Calculated properties

Within r²SCAN, intermetallic Ga4Sn in C2/m is found to have an interband ε2 (0.5 eV) of 93, an interband ε2 (0.75 eV) of 87, an interband ε2 (1 eV) of 97, an interband ε2 (1.25 eV) of 85, an interband ε2 (1.5 eV) of 50 and an interband ε2 (2 eV) of 26. Within r²SCAN+U, Ca2TiMoO6 (calcium titanium molybdenum oxide) in P2_1/c is found to have an energy above hull of 4 meV/atom and a density of 4.59 g/cm³. Within r²SCAN, intermetallic FeNi5Al6 in Cmmm is found to have a bulk modulus of 171 GPa. Within r²SCAN, the 193Ir Mössbauer spectrum of UIrAl in P-62m is found to have a mean isomer shift against Ir metal of 2.07 mm/s.